In5P4As (R3m) was studied in GFN1-xTB (tight binding), where its GH equals 22.42 GPa, its Young's modulus E in the Hill approximation equals 60.27 GPa, its stiffness matrix element C11 equals 99.11 GPa, its stiffness matrix element C12 equals 49.77 GPa, its stiffness matrix element C13 equals 44.40 GPa and its stiffness matrix element C33 equals 105.2 GPa.